DFT results

r2SCAN gives a monoclinic Ti₅O(110) slab (space group C2/c, No. 15) a specific surface energy of 2.26 J m⁻².